DFT results

PBE+D3(BJ) gives 1T-stannic selenide (P$\bar{3}$m1) a computed electronic band gap of 0.3 eV. In the lab, it shows a band gap of 0.97 eV (CdI2 type, single crystal, 300 K, indirect, forbidden transitions, optical absorption edge).